Simulation summary

formula & space group & functional & remark & calculated electronic band gap [eV] & observed \\
\hline
Li$_2$Se$_4$SiZn & I$\bar{4}$ & r2SCANh & - & 3.89 & - \\
CuCrTe2 & R3m & r²SCAN & - & 0.00 & - \\
wolframite-type magnesium tungstate & - & HSE06 & - & 4.95 & band gap 4.06 eV (wolframite, direct, optical absorption) \\
TlICl4 & Fddd & HSE06 & - & 2.86 & - \\
BaFMnP & P4/nmm & HSE06 & - & 1.99 & - \\
Bi3AsTe3S3 & Cm & rev-vdW-DF2 & - & 0.39 & - \\
S$_2$Sb$_2$Te & R$\bar{3}$m & r2SCAN+rVV10 & - & 0.89 & - \\
lanthanum cobalt manganite (La$_2$CoMnO$_6$) & C2/m & HSE06 & - & 2.20 & - \\
Mg3ZnSe4 & I-42m & r²SCAN & - & 2.92 & - \\
O$_{14}$RaTa$_8$ & Pbam & HSE06 & - & 1.02 & - \\
HfO$_4$Zn$_2$ & C2/m & B3LYP & - & 4.79 & - \\
spinel zinc gallate & - & r2SCANh & - & 4.22 & - \\
CGa$_3$N$_3$Si & Pm & an optimally tuned hybrid with spin-orbit coupling & - & 4.30 & - \\
HfSnO4 & Cmmm & HSE06+D3 & - & 4.28 & - \\
Al$_4$CoCu$_3$ & P4/mmm & r²SCAN & - & 0.00 & - \\
cesium pentatitanate (Cs$_2$Ti$_5$O$_{11}$) & C2/m & r2SCANh & - & 4.39 & - \\
AuF$_6$Ni & P$\bar{1}$ & HSE06 & - & 1.79 & - \\
Mg$_4$Nb$_2$O$_9$ & P$\bar{3}$c1 & G0W0 with spin-orbit coupling & - & 6.07 & - \\
AuHgLu$_2$ & Fm$\bar{3}$m & r²SCAN & - & 0.00 & - \\
Sn2SiS6 & C2/c & HSE06 & - & 2.73 & - \\
AlMg$_2$Sc & Pmmm & r²SCAN & - & 0.00 & - \\
Pr2ZnSb4 & P-4m2 & r²SCAN & 4f levels left out & 0.00 & - \\
Mg2HgZnS4 & I-42m & DD-r2SCANH with spin-orbit coupling & - & 3.40 & - \\
SeSi$_2$ & P2$_1$2$_1$2 & HSE06 & - & 0.62 & - \\
ZnSO3 & Pnma & HSE06 & - & 5.42 & - \\
Ca5Si2N6 & C2/c & HSE06 & - & 3.34 & - \\
BaMn$_4$O$_{12}$Sr$_3$ & P$\bar{6}$m2 & r2SCAN+U & - & 2.31 & - \\
As$_3$Mg$_2$PSi$_2$ & C2 & DD-r2SCANH with spin-orbit coupling & - & 2.02 & - \\
La$_4$Pt$_3$Te & Cmcm & HSE06 & - & 0.00 & - \\
pseudocubic Si3P4 & P-43m & DD-r2SCANH & - & 1.00 & - \\
BeCa$_2$N$_2$ & I4/mmm & HSE06 & - & 2.00 & - \\
B$_2$CaO$_6$Ti & R$\bar{3}$ & HSE06 & - & 4.91 & - \\